{"compound": "adsorbed Al(CH3)F on Al/Ru-terminated RuAl(110)", "method": "optB88-vdW//rev-vdW-DF2", "remark": "the same calculation in rev-vdW-DF2 missed its lab check; some starts fell apart, so it may be short-lived", "formation energy ΔEf with respect to solid aluminum and gaseous CH4, HF and H2 [eV]": -2.45}
{"compound": "atomic H on MeCp/Rh(111) (2.5 MeCp per nm²)", "system": "1.57 nm² cell", "method": "r²SCAN+rVV10//rev-vdW-DF2", "remark": "the same calculation in rev-vdW-DF2 missed its lab check on clean surfaces; the slab's lower magnetic state isn't used", "formation energy relative to H2(g) [eV]": -0.52}
{"compound": "Ga vacancy near the interface between Al2O3 and As-terminated In0.5Ga0.5As(001)", "system": "8.4 Å into the In0.5Ga0.5As from interface 2, the lower As-terminated (001) face of In0.5Ga0.5As against Al2O3, at a site bonded to 4 As, Fermi level at the VBM of In0.5Ga0.5As, against α-Ga", "method": "HISS", "remark": "one site in one model; a hybrid's energy for a metal is a doubtful reference; not checked against measurements", "ΔHf (q = -1) [eV]": 4.70, "ΔHf (q = -2) [eV]": 5.10, "ΔHf (q = -3) [eV]": 5.82}
{"compound": "O interstitial near the SiO2/4H-SiC(1-100) interface", "system": "0.1 Å into the amorphous SiO2 from interface 2, bonded to 3 Si at charge +2, bonded to 2 Si at charge -2, Fermi level at the VBM of 4H-SiC, against O2 molecules", "method": "DFT-r2SCAN", "remark": "one site in one model; includes a wider rearrangement of the stack; the defect moves or rebonds away from this site; not checked against measurements", "ΔHf (q = +1) [eV]": -2.32}
{"compound": "O interstitial in 2:1:3 (In:Ga:Zn) amorphous In-Ga-Zn oxide", "system": "at a site where it rests at charge 0 as a peroxide ion, with O bonded to Zn at 1.95 Å, Zn at 2.13 Å, In at 2.24 Å, and O bonded to Zn at 2.02 Å, Ga at 2.16 Å, Zn at 2.47 Å, Fermi level at the conduction band minimum, against ½O2", "method": "DFT-r2SCAN", "remark": "a learned potential made the glass; not checked against measurements, and a related check on crystals missed; a single hole may be bound too weakly; one site in one model; a lower form of another sort isn't counted", "charged-state formation energy (q = -1) [eV]": 0.41}
{"compound": "H* on Ru(10-15) precovered with 2.4 PhEt/nm²", "system": "1.69 nm² cell, PhEt: ethylbenzene", "method": "optB88-vdW//rev-vdW-DF2", "remark": "the same calculation in rev-vdW-DF2 missed its lab check on clean surfaces", "formation energy relative to H2(g) [eV]": -0.58}
{"compound": "SiH2I on Si-terminated tetragonal MoSi2(112) with 2.4 (CH3)3CN nm⁻² preadsorbed", "system": "1.65 nm² cell", "method": "optB88-vdW//rev-vdW-DF2", "remark": "the same calculation in rev-vdW-DF2 missed its lab check on clean surfaces", "reaction energy to form it from the gases SiH4, HI and H2 [eV]": -1.48}
{"compound": "CHOH_ad on the iridium (111) facet already bearing Cp ligands at a surface density of 1.9 nm⁻²", "system": "1.61 nm² cell", "method": "r²SCAN+rVV10//rev-vdW-DF2", "remark": "the same calculation in rev-vdW-DF2 missed its lab check on clean surfaces; the layer has a lower arrangement that the search missed", "reaction energy to form it from the gases CH4, H2O and H2 [eV]": 1.12}
{"compound": "H_ad on the Si-terminated NbSi2(10-12) slab already carrying 16.9 Nb adatoms per nm²", "system": "1.53 nm² cell", "method": "r²SCAN+rVV10//rev-vdW-DF2", "remark": "the same calculation in rev-vdW-DF2 missed its lab check on clean surfaces; the surface itself rearranges; the layer rearranges into a lower form than its reference; an adsorbed state may be short-lived; the layer is metastable", "formation energy relative to H2(g) [eV]": -1.03, "adsorption energy penalty vs. the clean surface (positive = weaker binding) [eV]": -0.48}
{"compound": "CH3C(CH2)(CH3)NH2 adsorbed on the Pt (111) facet", "method": "r²SCAN+rVV10//rev-vdW-DF2", "remark": "the same calculation in rev-vdW-DF2 missed its lab check", "reaction energy to form it from the gases CH4, NH3 and H2 [eV]": 1.48}
{"compound": "CH2NC/C54-TiSi2(131) (Si/Ti-terminated, axis convention a < b < c)", "method": "RPBE//rev-vdW-DF2", "remark": "the same calculation in rev-vdW-DF2 missed its lab check", "reaction energy to form it from the gases CH4, NH3 and H2 [eV]": 3.55}
{"compound": "Al(iPr-amd)I adsorbed on Al/Cu-terminated η2-CuAl(001) (axes b < c < a)", "system": "iPr-amd: N,N'-diisopropylacetamidinate", "method": "RPBE//rev-vdW-DF2", "remark": "the same calculation in rev-vdW-DF2 missed its lab check", "formation energy referenced to solid Al and gas-phase CH4, NH3, HI and H2 [eV]": 6.64}
{"compound": "CH3C(CH2)(CH3)N adsorbed on the Mo(110) surface precovered with 23.2 × 10^14 B atoms/cm²", "system": "1.12 nm² cell", "method": "optB88-vdW//rev-vdW-DF2", "remark": "the same calculation in rev-vdW-DF2 missed its lab check on clean surfaces", "reaction energy to form it from the gases CH4, NH3 and H2 [eV]": 1.39, "adsorption energy penalty vs. the clean surface (positive = weaker binding) [eV]": 0.29}
{"compound": "Al(CH3)2* on Al/Ni-terminated NiAl(110) precovered with 7.5 CH3/nm²", "system": "0.94 nm² cell", "method": "optB88-vdW//rev-vdW-DF2", "remark": "the same calculation in rev-vdW-DF2 missed its lab check on clean surfaces; the layer rearranges into a higher form than its reference, and a lower one may exist; an adsorbed state may be short-lived; the layer has a lower arrangement that the search missed", "E_form (ref. Al(s), CH4(g), H2(g)) [eV]": 0.80, "adsorption energy penalty vs. the clean surface (positive = weaker binding) [eV]": 0.73}
{"compound": "Hf_In near the a-HfO2/a-In3GaZn2O8 interface", "system": "6.6 Å into the amorphous In3GaZn2O8 from interface 1, at a site bonded to 6 O, Fermi level at the VBM of amorphous In3GaZn2O8, against hcp Hf and tetragonal In", "method": "HISS", "remark": "one site in one model; a hybrid's energy for a metal is a doubtful reference; not checked against measurements", "ΔHf (q = +1) [eV]": -9.00}
{"compound": "Ga vacancy near the interface of Si3N4 on the polar faces of Al0.25Ga0.75N", "system": "3.9 Å into the Al0.25Ga0.75N from interface 2, the N face, (000-1), of Al0.25Ga0.75N against Si3N4, at a site bonded to 4 N, Fermi level at the VBM of Al0.25Ga0.75N, against α-Ga", "method": "DFT-HSE06", "remark": "one site in one model; the defect moves or rebonds away from this site; not converged with the cell's size; a hybrid's energy for a metal is a doubtful reference; not checked against measurements", "ΔHf (q = -3) [eV]": 13.77}